Simulation summary

MnSi (Pm-3m) by optB88-vdW (remark: doubtful: it includes the strain energy of another functional's geometry) -> relative total energy (P213 phase taken as zero) 143.5 meV atom⁻¹
CsCl-type CoSi (Pm-3m) by DFT-PBE (remark: doubtful: it includes the strain energy of another functional's geometry) -> relative total energy (P213 phase taken as zero) 208.4 meV atom⁻¹
BeAu (R-3m) by DFT-PBE (remark: doubtful: it includes the strain energy of another functional's geometry) -> relative total energy (P213 phase taken as zero) 227.2 meV atom⁻¹
RuGe (F-43m) by SCAN (remark: doubtful: it includes the strain energy of another functional's geometry) -> relative total energy (P213 phase taken as zero) 764.6 meV atom⁻¹
RuSi (F-43m) by DFT-PBE -> relative total energy (P213 phase taken as zero) 921.4 meV atom⁻¹
high quartz (SiO2) by r²SCAN+rVV10 -> relative total energy (P213 phase taken as zero) -5.57 meV atom⁻¹